Calculations on P21/c ZrO$_{2}$ with 9.38% of the cations replaced by Zn, charge-balanced by O vacancies at 4.69% site concentration (fully relaxed Zr$_{29}$Zn$_{3}$O$_{61}$ supercell, one special quasi-random structure) with HSE06 on r2SCAN+rVV10 geometries (remark: not checked against measurements) yield a highest filled level relative to the polar Pca21 phase's (aligned at the anions) of -0.02 eV and a lowest empty level relative to the polar Pca21 phase's (aligned at the anions) of -0.07 eV. Calculations on the Σ43 (556)[1-10] symmetric tilt grain boundary in bcc Nb with LAK + Landauer transport (remark: the same calculation in r2SCAN missed its lab check; a lower structure may exist) yield a specific resistance of 0.480 fΩ m², a mean electron reflection probability of 47.0 % and a Landauer conductance per area of 0.9793 ×10¹⁵ S/m². Calculations on C-substituted Si$_{3}$Ge (P-4m2, 6.25% of Ge atoms replaced, dopant density 7.5×10²⁰ cm⁻³) (ordered-alloy model without spin-orbit coupling, periodic arrangement of neutral dopant atoms, undoped bulk r2SCAN cell dimensions) with LAK on r2SCAN geometries (remark: not checked against measurements) yield a dopant scattering potential for electrons (rms matrix element times cell volume, between states 0.57 Å⁻¹ apart and 0.21 eV from the band edge) of 12 eV Å³. Calculations on the gas-phase dissociative ionization e⁻ + Ir(OMe)3 → Ir(OMe)2⁺ + OCH3 + 2 e⁻ with PBE0-D3(BJ)//ωB97X-D3(BJ) (remark: not checked against measurements) yield a thermochemical threshold energy at 0 K of 10.05 eV. Calculations on brittle cleavage along a (111) sheet of Sn solutes occupying Cu lattice sites in Cu (Fm$\bar{3}$m, no. 225) (Sn coverage 4.52 atoms nm⁻² or 1 per 4 primitive 1×1 cells, no net cell charge, cleavage through a 2.06 Å interlayer gap) with PBEsol on rescaled r2SCAN geometries (remark: the same calculation in r2SCAN missed its lab check) yield a change in the relaxed work of separation per Sn atom (its segregation energy from the crystal to the new surface, negative if it embrittles) of -1.52 eV and a relative change in the relaxed work of separation (from the pure crystal's) of -33.7 %. Calculations on the reaction O-H* + Hf(OtBu)4 → O-Hf(OtBu)3* + tBuOH (Hf(OtBu)4 = tetrakis(tert-butoxo)hafnium) on amorphous HfO$_{2}$ with 6.7 OH/nm² (surface cell area 2.39 nm²) with ωB97M-V//r2SCAN+rVV10 (remark: not checked against measurements; includes a surface proton's move; one patch of a glass that a learned potential made) yield a reaction energy (from the separated reactants to the adsorbed products) of -2.31 eV, a reaction energy (from the separated reactants to the separated products) of -1.38 eV and a desorption energy of the gaseous product of 0.93 eV. With BEEF-vdW on rescaled rev-vdW-DF2 geometries, we obtain for Rh in place of one Al atom 4.7 Å below the Al-terminated θ-CuAl2(001) surface (remark: the same calculation in rev-vdW-DF2 missed its lab check on pure metals) a substitution energy (Rh taken from solid Rh, Al returned to solid Al) of -0.93 eV. With r2SCAN, we obtain for Ge-substituted Pca2₁ Hf$_{0.5}$Zr$_{0.5}$O$_{2}$, 6.25% of cation sites ((001) layer strained biaxially by +1%, random alloy modelled by a single Hf$_{15}$Zr$_{15}$Ge$_{2}$O$_{64}$ SQS, no domain walls, long axis as 1 and polarization direction as 3, fluorite taken as the nonpolar reference) (remark: not checked against measurements) a piezoelectric constant d33,f of a clamped film (along its normal) of -6.12 pm/V. Calculations on dissociative electron attachment to gas-phase BCl$_{2}$(NH$_{2}$) forming NH$_{2}$⁻ and BCl$_{2}$ with CCSD(T)//ωB97X-D3(BJ) (remark: not checked against measurements) yield a thermochemical threshold energy at 0 K of 5.03 eV. Calculations on the reaction Si2H6(g) → SiH3* + SiH3* (dissociative adsorption) at the two atoms of one dimer (bare Si and bare Si) on H-passivated Si(001)-2×1, except at the reaction site, with a single Sb atom in the closest non-bonded top-layer site of the same type (no H on Sb, 2.36 nm² surface cell) with r2SCAN+rVV10 (remark: not checked against measurements) yield an adsorption energy before reaction (negative if bound) of -0.49 eV and a reaction energy (from the separated reactants to the product) of -2.70 eV. With a collision-limit estimate on ωB97M-V//PBE0-D3(BJ), we obtain for the gas-phase reaction Fe(triaz)2 → Fe(triaz) + triaz (triaz: 1,3-diisopropyltriazenido) (remark: not checked against measurements; a ground state's spin is unsure) a log10 of an upper bound on the high-pressure rate constant in s⁻¹ (200 °C) of -25.3, a log10 of an upper bound on the high-pressure rate constant in s⁻¹ (300 °C) of -17.4 and a log10 of an upper bound on the high-pressure rate constant in s⁻¹ (400 °C) of -11.8. Calculations on (La, Al) co-substituted perovskite SrTiO$_{3}$ (1 La on Sr sites and 1 Al on Ti sites per 4 formula units) (lowest arrangement found, (110) film at -2% biaxial strain, space group Pm, pseudocubic axes a ≤ b, single domain at 0 K and fixed strain) with r2SCAN+rVV10 with PBEsol's Born charges and ε∞ (remark: this method missed its lab check; for one orientation of the dopants; the cell is polar, so this may be a frozen ferroelectric's response; its symmetry isn't settled; r2SCAN+rVV10 missed a lab check of how strain shifts anatase's soft mode; omits the quantum motion that keeps real SrTiO3 non-polar) yield a polarization induced by 1 MV/cm (normal to the film, in the softer sense) of 5.94 μC/cm² and an energy density stored at 1 MV/cm (normal to the film, in the softer sense) of 2.89 J/cm³.